{"compound": "GaMn4Ge", "space_group": "Cmcm, #63", "method": "optPBE-vdW", "remark": "doubtful: it includes the strain energy of another functional's geometry", "ΔE_mix vs. I4/mmm Mn2Ge and I4/mmm Mn2Ga [meV per atom]": 8.262}